NaLi3WO5 (P-1) / r2SCAN / formation energy per atom -2.33 eV atom⁻¹
intermetallic TaMn (Pm-3m) / PBE / net spin moment 0.00 μB per atom
Ge5B2O7Te6 (C2) / PBE / cell volume per atom 39.0 Å³/atom
Ti2InN MAX phase / r2SCAN / K0 150 GPa